Computed values

hexagonal calcium dihydride
functional: GGA-PBEsol
energy relative to the Pnma structure: 43.15 meV/atom

cubic perovskite sodium magnesium trifluoride
functional: LDA
remark: doubtful: it includes the strain energy of another functional's geometry
energy relative to the Pnma structure: 55.91 meV/atom

platinum monosilicide (PtSi) (space group F-43m)
functional: GGA-PBE
remark: doubtful: it includes the strain energy of another functional's geometry
energy relative to the Pnma structure: 278.6 meV/atom

caesium lead bromide (CsPbBr₃) (space group I4/mcm)
functional: PET-OMAD-S (machine-learned potential)
energy relative to the Pnma structure: 6.38 meV/atom

sodium metaantimonate (NaSbO₃) (space group P4/mbm)
functional: vdW-DF2
remark: doubtful: it includes the strain energy of another functional's geometry
energy relative to the Pnma structure: 50.20 meV/atom

fluorite-type barium dichloride
functional: r2SCAN+rVV10
remark: doubtful: it includes the strain energy of another functional's geometry
energy relative to the Pnma structure: 14.96 meV/atom

calcium carbonate (CaCO₃) (space group Ama2)
functional: r²SCAN
energy relative to the Pnma structure: 33.52 meV/atom

TiO2(B) (space group C2/m)
functional: Buckingham (force field)
energy relative to the Pnma structure: -189.5 meV/atom